{"formula": "NbVO4", "sg": "Pmc21", "xc": "DFT-LDA", "net magnetic moment μ [μB per atom]": 0.33}
{"formula": "Sr2ZnO2I2", "sg": "I4/mmm", "case": "freestanding sheet, 3 ML", "xc": "EV93", "mh* (harmonic average over directions) [m₀]": 0.511}
{"formula": "CaCo2Sn2", "sg": "I4/mmm", "case": "(100) surface, 6.3 Å film", "xc": "r2SCAN meta-GGA", "net magnetic moment μ [μB per atom]": 0.71}
{"formula": "MgTaGe", "case": "(001) film, about 14 Å thick (on the ordered crystal's own axes), with Al for the outermost Mg", "xc": "r2SCAN meta-GGA", "DOS within ~0.2 eV of EF [states/eV per atom]": 0.429}
{"formula": "MgIr2O6(001) surface", "sg": "P42/mnm", "case": "film thickness 18.5 Å", "xc": "HSE06 hybrid DFT", "DOS within ~0.2 eV of EF [states/eV per atom]": 0.352}
{"formula": "Rh2CuGe", "sg": "Fm-3m", "case": "Cu(Ge)^{0}, 32-atom cell, μi = μi(pure element)", "xc": "DFT (PBEsol)", "remark": "doubtful", "energy of formation [eV]": 1.76}
{"formula": "indium bismuthide(11-20) surface", "sg": "P-6m2", "case": "film thickness 15.4 Å", "xc": "AM05", "DOS within ~0.2 eV of EF [states/eV per atom]": 0.433}
{"formula": "Ca2Cr3O8", "sg": "C2/m", "xc": "HSE06 hybrid DFT", "remark": "doubtful", "theoretical band-gap energy [eV]": 1.50}
{"formula": "GaAlPAs", "sg": "Pmm2", "case": "neutral Ga-on-As antisite, 32-atom cell", "xc": "DFT-LDA", "remark": "doubtful", "M_tot per cell [μB]": 0.077}
{"formula": "Ti5NbZn6", "sg": "Immm", "xc": "DFT (PBEsol)", "a [Å]": 3.956, "lattice parameter b [Å]": 7.632, "c [Å]": 11.87, "volumetric mass density [g/cm^3]": 6.714, "⟨dNN⟩ [Å]": 2.735, "shortest nearest-neighbor distance [Å]": 2.723}
{"formula": "NaAuCo2O4", "sg": "C2/m", "xc": "HSE06 hybrid DFT", "remark": "doubtful: the cell and its end members may not have kept one structure", "mixing energy relative to AuCoO2 and NaCoO2 in the P63/mmc structure [meV atom⁻¹]": 84.98}
{"formula": "Ir5Rh4(001) surface", "sg": "I4/mmm", "case": "film thickness 5.7 Å", "xc": "r2SCAN meta-GGA", "E_vac − EF [eV]": 5.17}
{"formula": "CaMgP", "sg": "I4/mmm", "xc": "DFT-LDA", "remark": "without LO-TO splitting", "highest Γ-point phonon frequency [cm^-1]": 314}
{"formula": "NaLi2Sb", "sg": "Fm-3m", "case": "V(Sb)^{0}, 32-atom cell, μi = μi(pure element)", "xc": "optB86b-vdW", "remark": "doubtful: it includes the strain energy of another functional's geometry", "energy of formation [eV]": 3.87}
{"formula": "NbTi3O8", "sg": "C2/m", "case": "In(Ti) (site 1 of 2), on 1 of 12 sublattice sites", "xc": "r2SCAN+D3(BJ)-ATM", "DOS within ~0.4 eV of EF [states/eV per atom]": 0.438}
{"formula": "lutetium orthovanadate", "sg": "C2/c", "case": "La(Lu), on 1 of 4 sublattice sites", "xc": "vdW-DF-cx", "remark": "doubtful: it includes the strain energy of another functional's geometry", "ΔE_sub [eV]": 0.14}